Simulation summary

crystal; symmetry; case; method; remark; result
GaCuF4; Cmmm; -; r2SCAN+D4; doubtful; density of states N(E) averaged over approximately EF ± 0.2 eV 0.189 states/eV per atom
ordered Sn0.875Ge0.125; Cm; -; DFT (PBEsol); -; density of states N(E) averaged over approximately EF ± 0.2 eV 0.086 states/eV per atom
WTiCN; R3m; -; r2SCAN meta-GGA; -; "density of states N(E) averaged over approximately EF ± 0.2 eV 0.320 states/eV per atom; mean Fermi velocity ⟨vF⟩ 6.447 10⁵ m/s"
Pt2Cu3La; P6/mmm; uniaxially strained by +1.6% along [1-100]; r2SCAN meta-GGA; -; "density of states N(E) averaged over approximately EF ± 0.2 eV 0.280 states/eV per atom; strain energy 1.695 meV/atom; σ_uniaxial (tensile > 0) 2.036 GPa"
RuHfN2; P3m1; -; RPBE; doubtful: the cells may differ in a second way, such as a distortion that only some of them made, so their differences needn't come from the stated change; density of states N(E) averaged over approximately EF ± 0.2 eV 0.353 states/eV per atom
Nb3ZrSi4; Pm; -; DFT-LDA; -; density of states N(E) averaged over approximately EF ± 0.2 eV 0.512 states/eV per atom
HfTi2CN2; P3m1; ε_biax = -3% in the (11-20) plane; DFT (PBE); -; "density of states N(E) averaged over approximately EF ± 0.2 eV 0.332 states/eV per atom; strain energy 35.14 meV/atom; half-trace of the in-plane stress tensor (compression negative) -18.58 GPa"
MnRhCd2; Fm-3m; -; TPSS; -; "density of states N(E) averaged over approximately EF ± 0.2 eV 0.641 states/eV per atom; mean Fermi velocity ⟨vF⟩ 5.158 10⁵ m/s; near-EF spin polarization -25.79 %; largest local magnetic moment (spin contribution) 4.039 Bohr magnetons"
AuBe5-type Ni5Zr; F-43m; ε_biax = -2.4% in the (111) plane; DFT (PBE); -; "density of states N(E) averaged over approximately EF ± 0.2 eV 1.135 states/eV per atom; near-EF spin polarization -18.43 %; largest local magnetic moment (spin contribution) 0.223 Bohr magnetons; strain energy 16.46 meV/atom; half-trace of the in-plane stress tensor (compression negative) -8.898 GPa"
CoMn; Pm-3m; -; vdW-DF-cx; -; "density of states N(E) averaged over approximately EF ± 0.2 eV 0.901 states/eV per atom; mean Fermi velocity ⟨vF⟩ 3.143 10⁵ m/s; near-EF spin polarization 81.59 %; Voigt–Reuss–Hill shear modulus 109.5 GPa; isotropic Young's modulus in the Voigt–Reuss–Hill (VRH) scheme 280.6 GPa; elastic stiffness c11 314.4 GPa"
SnSi2CGe2; I-4m2; -; DFT (PBEsol); -; density of states N(E) averaged over approximately EF ± 0.2 eV 0.321 states/eV per atom
Ni6FeOs; C2/m; -; DFT (PBE); -; "density of states N(E) averaged over approximately EF ± 0.2 eV 1.142 states/eV per atom; near-EF spin polarization -17.64 %; largest local magnetic moment (spin contribution) 2.916 Bohr magnetons"
CrAgSeTe; R3m; -; DFT-LDA; -; "density of states N(E) averaged over approximately EF ± 0.2 eV 0.444 states/eV per atom; mean Fermi velocity ⟨vF⟩ 3.550 10⁵ m/s; near-EF spin polarization 98.57 %; largest local magnetic moment (spin contribution) 2.835 Bohr magnetons"
AuAsO2; P4mm; -; WC; doubtful: the average over energy may be far from the value at the Fermi level itself, and can even change the other way; density of states N(E) averaged over approximately EF ± 0.2 eV 0.244 states/eV per atom
ordered Hf0.5Ti0.5Si0.5Ge0.5; Pm; -; DFT (PBEsol); -; density of states N(E) averaged over approximately EF ± 0.2 eV 0.333 states/eV per atom
VNbTaN3; P-6; ε_biax = +1% in the (11-20) plane; DFT (PBE); doubtful; density of states N(E) averaged over approximately EF ± 0.2 eV 0.191 states/eV per atom